DFT results

DFT-r2SCAN run on LaGe [Pnma], gallium replacing germanium (Ga_Ge), 12.5% Ga-doped finished: DOS within ~0.4 eV of EF = 0.752 states/eV per atom
DFT-r2SCAN run on Au₂In₂BiSb [P4̄m2], neutral indium vacancy defect (Vac_In) (site 2 of 2), 24 atoms/cell finished: DOS within ~0.4 eV of EF = 0.408 states/eV per atom
DFT-r2SCAN run on Mg₅Rh₄Ga₂ [P1̄], neutral rhodium vacancy defect (Vac_Rh) (11-fold site), 33 atoms/cell finished: DOS within ~0.4 eV of EF = 0.278 states/eV per atom
HSEsol run on CaPd₆Bi [P4/mmm], zirconium replacing calcium (Zr_Ca), 1 of 4 replaced finished: DOS within ~0.4 eV of EF = 0.250 states/eV per atom
r²SCAN+rVV10 run on HfPdCu [P4/nmm], cobalt replacing palladium (Co_Pd), 1 of 8 replaced finished: DOS within ~0.4 eV of EF = 0.347 states/eV per atom
HSE06+D3(BJ) run on Hf4Se5Te3 [P3m1], Sb substituting for Se (site 3 of 5), 1 in 15 (remark: doubtful: the average over energy may be far from the value at the Fermi level itself, and can even change the other way) finished: DOS within ~0.4 eV of EF = 0.122 states/eV per atom
DFT-PBEsol run on hexagonal BaFeO₃, rhodium replacing iron (Rh_Fe) (site 1 of 2), 1 of 6 replaced finished: DOS within ~0.4 eV of EF = 0.365 states/eV per atom, spin polarization ratio near the Fermi energy = -37.60 %, total magnetic moment per cell = 16.64 Bohr magnetons, maximum spin magnetic moment on a single atom = 3.372 Bohr magnetons
DFT-HSE06 run on Co₃CuAu₅In₆ [Cm], short dopant–dopant distance finished: DOS within ~0.4 eV of EF = 0.237 states/eV per atom, spin polarization ratio near the Fermi energy = -19.39 %, maximum spin magnetic moment on a single atom = 2.009 Bohr magnetons
HSEsol run on ZrAu₄ [I4/mmm] (remark: doubtful: a reported test of magnetic order or of stability may not show what is said of it) finished: DOS within ~0.4 eV of EF = 0.367 states/eV per atom
DFT-r2SCAN run on AuNiBi [F4̄3m] finished: DOS within ~0.4 eV of EF = 0.486 states/eV per atom
DFT-HSE06 run on Ir₂RhCoAl₄ [R3̄m], gallium replacing aluminum (Ga_Al) (next to 6 Al, 3 Co, 4 Ir and 1 Rh), 1 of 16 replaced finished: DOS within ~0.4 eV of EF = 0.263 states/eV per atom
DFT-PBEsol run on TaNb2Mo2W6 [Cm] finished: DOS within ~0.4 eV of EF = 0.448 states/eV per atom, mixing enthalpy with respect to C2/m TaNb₂W₈ and C2/m TaNb₂Mo₈ = -2.859 meV/atom
DFT-HSE06 run on Mg₆RhAg₂ [P3̄m1], neutral interstitial oxygen atom (Oᵢ), 36 atoms/cell finished: DOS within ~0.4 eV of EF = 0.297 states/eV per atom
DFT-HSE06 run on YSc₂Al [P4/mmm], neutral aluminum on the scandium site (Al_Sc), 32 atoms/cell finished: DOS within ~0.4 eV of EF = 0.914 states/eV per atom
DFT-HSE06 run on MgCu₂O₄ [Imma], neutral magnesium vacancy defect (Vac_Mg), 28 atoms/cell finished: DOS within ~0.4 eV of EF = 0.087 states/eV per atom, spin polarization ratio near the Fermi energy = -99.95 %, total magnetic moment per cell = 10 Bohr magnetons, maximum spin magnetic moment on a single atom = 0.905 Bohr magnetons
optB88-vdW run on Ti₅Nb₃CN₇ [Cm], tungsten replacing titanium (W_Ti) (site 3 of 4), 1 of 10 replaced finished: DOS within ~0.4 eV of EF = 0.390 states/eV per atom